When the aqueous conversion of [Ce(NO3)(H2O)8]³⁺ (tricapped trigonal prismatic, singlet, ligand bound by 1 O) to [Ce(NO3)(H2O)6]³⁺ (dodecahedral, singlet, ligand bound by 2 O) (balanced by liquid water; ligand, in any protonation state: nitrate) is calculated with r²SCAN-D4/SMD//B3LYP-D4 with no outer waters (remark: not checked against measurements), the standard Gibbs energy change at 25 °C is -3.9 kJ/mol.
We ran r2SCAN meta-GGA on an O atom (bonded to 1 In and 2 Ga; 3.06 Å from the defect) at interstitial H (charge +1; as a hydroxyl; nearest metals Ga at 2.2 Å, Ga at 2.4 Å, Ga at 2.7 Å, Ga at 2.7 Å and Ga at 2.8 Å) in amorphous ternary oxide containing indium and gallium in a mole ratio of 1 to 2 (remark: not checked against measurements; a learned potential made the glass; includes a lasting rearrangement of the glass; without the cell's charged background, about 0.2 eV higher per unit of positive charge; with the core hole its sign may differ) and found that its initial-state oxygen 1s core-electron binding energy minus its mean value in the film without defects is -0.12 eV and its initial-state O 1s core-level binding energy shift relative to the same atom in the defect-free structure is 0.07 eV.
We ran ωB97M-V//r²SCAN+rVV10 on iPrOH adsorbed on Si(111), with one CH3 on each top Si atom (intact molecule, surface coverage 0.87 nm^-2) (remark: not checked against measurements) and found that its adsorption energy E_ads (negative = exothermic) is -0.30 eV.
We ran r²SCAN on HSE06 geometries on a Mg–P defect pair (Mg_Si–P_Si) in beta-trisilicon tetranitride (charge 0, spin 1/2, about C1 symmetry, nucleus: P with 4 N at 1.57 to 1.69 Å, part of the defect, 3.56 Å from the atom with the most spin) (remark: the isotropic part lacks core polarization) and found that its ³¹P Fermi contact hyperfine constant is -5.46 MHz and its dipolar ³¹P hyperfine coupling T (A∥ = A_iso + 2T) is 0.86 MHz.